Computed values

Within r²SCAN+rVV10, Ba8P5Se (space group I-4) is found to have an EFG Vzz (Se) of 3.28 ×10²¹ V/m² and an EFG asymmetry (Se) of 0.00.
Within r2SCAN, BaCuO2(O2) (space group P-1) is found to have an EFG Vzz (Ba) of 12.3 ×10²¹ V/m², an EFG asymmetry (Ba) of 0.80, an absolute value of the nuclear quadrupole coupling constant of barium of 70.3 MHz, a frequency of the uppermost Ba NQR line of 38.7 MHz, an EFG Vzz (Cu) of -9.69 ×10²¹ V/m² and an EFG asymmetry (Cu) of 0.82.
Cs2CaMnBr6 (space group P-3m1) was studied in r²SCAN+U+rVV10, where its EFG Vzz (Cs) equals 2.97 ×10²¹ V/m², its EFG asymmetry (Cs) equals 0.00, its absolute value of the nuclear quadrupole coupling constant of cesium equals 0.246 MHz, its frequency of the uppermost Cs NQR line equals 0.053 MHz, its EFG Vzz (Ca) equals -0.93 ×10²¹ V/m² and its EFG asymmetry (Ca) equals 0.00.
Within r2SCAN, ScZn2Ga3 (space group Cmmm) is found to have an EFG Vzz (Sc) of -0.51 ×10²¹ V/m², an EFG asymmetry (Sc) of 0.51, an absolute value of the nuclear quadrupole coupling constant of scandium of 2.73 MHz, a frequency of the uppermost Sc NQR line of 0.570 MHz, an EFG Vzz (Zn) of 0.76 ×10²¹ V/m² and an EFG asymmetry (Zn) of 0.42.
ScMg5In2 (space group Amm2) was studied in r2SCAN, where its EFG Vzz (Sc) equals 1.48 ×10²¹ V/m², its EFG asymmetry (Sc) equals 0.02, its absolute value of the nuclear quadrupole coupling constant of scandium equals 7.88 MHz and its frequency of the uppermost Sc NQR line equals 1.69 MHz.
CuInTeS (space group I212121) was studied in r²SCAN+rVV10, where its EFG Vzz (Cu) equals -2.20 ×10²¹ V/m², its EFG asymmetry (Cu) equals 0.65, its absolute value of the nuclear quadrupole coupling constant of copper equals 11.7 MHz, its frequency of the uppermost Cu NQR line equals 6.25 MHz, its EFG Vzz (In) equals -3.59 ×10²¹ V/m² and its EFG asymmetry (In) equals 0.17.
Within r2SCAN, ScFeRuP2 (space group I-4m2) is found to have an EFG Vzz (Sc) of -1.99 ×10²¹ V/m², an EFG asymmetry (Sc) of 0.00, an absolute value of the nuclear quadrupole coupling constant of scandium of 10.6 MHz, a frequency of the uppermost Sc NQR line of 2.26 MHz, an EFG Vzz (Fe) of -1.27 ×10²¹ V/m² and an EFG asymmetry (Fe) of 0.00.
Within r2SCAN, KLuS2 (space group R-3m) is found to have an EFG Vzz (K) of -2.19 ×10²¹ V/m², an EFG asymmetry (K) of 0.00, an absolute value of the nuclear quadrupole coupling constant of potassium of 3.20 MHz, a frequency of the uppermost K NQR line of 1.60 MHz, an EFG Vzz (Lu) of 4.04 ×10²¹ V/m² and an EFG asymmetry (Lu) of 0.00.
Ta5Mo4Cr (space group P4/mmm) was studied in r2SCAN, where its EFG Vzz (Cr) equals -1.17 ×10²¹ V/m², its EFG asymmetry (Cr) equals 0.00, its absolute value of the nuclear quadrupole coupling constant of chromium equals 4.25 MHz and its frequency of the uppermost Cr NQR line equals 2.13 MHz.
Within r2SCAN, ScHf2Cu4Si4 (space group Immm) is found to have an EFG Vzz (Sc) of 0.35 ×10²¹ V/m², an EFG asymmetry (Sc) of 0.43, an absolute value of the nuclear quadrupole coupling constant of scandium of 1.86 MHz, a frequency of the uppermost Sc NQR line of 0.392 MHz, an EFG Vzz (Hf) of 8.45 ×10²¹ V/m² and an EFG asymmetry (Hf) of 0.57.
Li3YBi2Se6 (space group C2/m) was studied in r2SCAN, where its EFG Vzz (Y) equals -0.24 ×10²¹ V/m², its EFG asymmetry (Y) equals 0.24, its EFG Vzz (Bi) equals 1.11 ×10²¹ V/m², its EFG asymmetry (Bi) equals 0.27, its absolute value of the nuclear quadrupole coupling constant of bismuth equals 11.3 MHz and its frequency of the uppermost Bi NQR line equals 1.87 MHz.
Within r2SCAN, ordered In0.75Ga0.25 (space group Cmcm) is found to have an EFG Vzz (Ga) of -3.08 ×10²¹ V/m², an EFG asymmetry (Ga) of 0.91, an absolute value of the nuclear quadrupole coupling constant of gallium of 12.7 MHz and a frequency of the uppermost Ga NQR line of 7.19 MHz.
Within r2SCAN, Sr2NiZn3Ge4 (space group P-4m2) is found to have an EFG Vzz (Sr) of -1.46 ×10²¹ V/m², an EFG asymmetry (Sr) of 0.60, an absolute value of the nuclear quadrupole coupling constant of strontium of 10.7 MHz, a frequency of the uppermost Sr NQR line of 1.74 MHz, an EFG Vzz (Ni) of 0.13 ×10²¹ V/m² and an EFG asymmetry (Ni) of 0.00.
Within r2SCAN, Y4GaC2S (space group P-6m2) is found to have an EFG Vzz (Ga) of -17.3 ×10²¹ V/m², an EFG asymmetry (Ga) of 0.00, an absolute value of the nuclear quadrupole coupling constant of gallium of 71.5 MHz, a frequency of the uppermost Ga NQR line of 35.7 MHz, an EFG Vzz (C) of 0.43 ×10²¹ V/m² and an EFG asymmetry (C) of 0.00.
Within r²SCAN+rVV10, RbTlSn2Br6 (space group C2/c) is found to have an EFG Vzz (Sn) of -13.8 ×10²¹ V/m² and an EFG asymmetry (Sn) of 0.15.
CaIr2Zn3 (space group Cmcm) was studied in r2SCAN, where its EFG Vzz (Ca) equals -4.31 ×10²¹ V/m², its EFG asymmetry (Ca) equals 0.19, its absolute value of the nuclear quadrupole coupling constant of calcium equals 4.25 MHz and its frequency of the uppermost Ca NQR line equals 0.908 MHz.
Within r2SCAN, ZrTaO4 (space group I41md) is found to have an EFG Vzz (Zr) of 6.75 ×10²¹ V/m², an EFG asymmetry (Zr) of 0.71, an absolute value of the nuclear quadrupole coupling constant of zirconium of 28.7 MHz, a frequency of the uppermost Zr NQR line of 7.97 MHz, an EFG Vzz (Ta) of 7.55 ×10²¹ V/m² and an EFG asymmetry (Ta) of 0.67.
rhombohedral Cr2S3 was studied in r2SCAN, where its EFG Vzz (S) equals 3.61 ×10²¹ V/m², its EFG asymmetry (S) equals 0.33, its absolute value of the nuclear quadrupole coupling constant of sulfur equals 6.06 MHz and its frequency of the uppermost S NQR line equals 3.09 MHz.
K3ZrSe3 (space group C2/m) was studied in r²SCAN+rVV10, where its EFG Vzz (Zr) equals -9.06 ×10²¹ V/m², its EFG asymmetry (Zr) equals 0.67, its absolute value of the nuclear quadrupole coupling constant of zirconium equals 38.6 MHz and its frequency of the uppermost Zr NQR line equals 10.8 MHz.
Within r2SCAN, Hf5FeSb2 (space group I4/mcm) is found to have an EFG Vzz (Fe) of 2.56 ×10²¹ V/m², an EFG asymmetry (Fe) of 0.00, an EFG Vzz (Sb) of 14.2 ×10²¹ V/m², an EFG asymmetry (Sb) of 0.81, an absolute value of the nuclear quadrupole coupling constant of antimony of 186 MHz and a frequency of the uppermost Sb NQR line of 50.7 MHz.
Within r²SCAN+rVV10, MgMnTe2 (space group P-4m2) is found to have an EFG Vzz (Mg) of -0.119 ×10²¹ V/m², an EFG asymmetry (Mg) of 0.00, an absolute value of the nuclear quadrupole coupling constant of magnesium of 0.573 MHz, a frequency of the uppermost Mg NQR line of 0.172 MHz, an EFG Vzz (Mn) of 0.31 ×10²¹ V/m² and an EFG asymmetry (Mn) of 0.00.
Within r2SCAN, LiAc2NpS6 (space group P21/c) is found to have an EFG Vzz (Li) of 0.077 ×10²¹ V/m², an EFG asymmetry (Li) of 0.67, an absolute value of the nuclear quadrupole coupling constant of lithium of 0.075 MHz, a frequency of the uppermost Li NQR line of 0.040 MHz, an EFG Vzz (Ac) of -12.9 ×10²¹ V/m² and an EFG asymmetry (Ac) of 0.52.
Within r2SCAN, CaCoZn11 (space group C2/m) is found to have an EFG Vzz (Ca) of -1.46 ×10²¹ V/m², an EFG asymmetry (Ca) of 0.49, an absolute value of the nuclear quadrupole coupling constant of calcium of 1.44 MHz, a frequency of the uppermost Ca NQR line of 0.301 MHz, an EFG Vzz (Co) of -0.72 ×10²¹ V/m² and an EFG asymmetry (Co) of 0.80.
Li2MnPoO6 (space group Pnn2) was studied in r2SCAN, where its EFG Vzz (Mn) equals -2.24 ×10²¹ V/m², its EFG asymmetry (Mn) equals 0.36, its absolute value of the nuclear quadrupole coupling constant of manganese equals 17.9 MHz, its frequency of the uppermost Mn NQR line equals 5.24 MHz, its EFG Vzz (Po) equals -7.38 ×10²¹ V/m² and its EFG asymmetry (Po) equals 0.31.